Computed values

## Ir_i in amorphous La₂O₃, defect charge +1, ensemble average over cells
DD-PBE0 on r2SCAN geometries results
remark: not checked against measurements; a learned potential made the glass; the glass settles at the lowest site, which raises the barrier
migration barrier over 10 Å from the lowest-energy site: 4.15 eV

## Co_i in amorphous Y₂Si₂O₇, defect charge +2, ensemble average over cells
r2SCAN+rVV10 on r2SCAN geometries results
remark: not checked against measurements; a learned potential made the glass; a lower path may be missing
migration barrier over 10 Å from the lowest-energy site: 2.44 eV